Simulation summary

| compound | symmetry | system | theory | result |
|---|---|---|---|---|
| WIr | Cmmm | +3% shear strain between [001] and [100] | DFT-LDA | DOS within ~0.2 eV of E_F 0.737 states/eV per atom; average Fermi velocity 4.095 10⁵ m/s |
| Mn-Zn compound MnZn | P4/mmm | - | DFT (PBEsol) | DOS within ~0.2 eV of E_F 0.724 states/eV per atom; average Fermi velocity 3.928 10⁵ m/s; DOS spin polarization near E_F -41.63 %; arithmetic mean of the Voigt and Reuss shear moduli 62.07 GPa; Hill Young's modulus E_H 158.8 GPa; elastic constant C11 194.6 GPa |
| IrPtGeSi | Pm | biaxial ε_∥ = +1.5%, (010) plane | r2SCAN meta-GGA | DOS within ~0.2 eV of E_F 0.173 states/eV per atom; total energy per atom referenced to zero strain 6.780 meV/atom; half-trace of the in-plane stress tensor (compression negative) 4.656 GPa |
| Ru-Ni-Al compound RuNi2Al3 | P4/mmm | - | r2SCAN+SOC | DOS within ~0.2 eV of E_F 0.337 states/eV per atom |